Simulation summary

HSE06 gives Sn on Al's site in wurtzite AlN (P63mc) (charge -1) a Sn–N interatomic distance (3 closest N neighbours) of 2.13 Å, a Sn–N bond-stretching force constant (3 nearest N neighbours) of 9.6 eV/Å², an interatomic distance r(Sn–N) to the 4th closest N atom of 2.71 Å and a bond-stretching force constant k between Sn and its 4th closest N atom of 1.0 eV/Å².